Computed values

We ran DFT (PBEsol) on the (111) surface plane of Cu1 Sn2 (Fm-3m) (film thickness 7.4 Å) (remark: doubtful) and found that its N(E) within ~0.2 eV of E$_{F}$ is 0.452 states/eV per atom.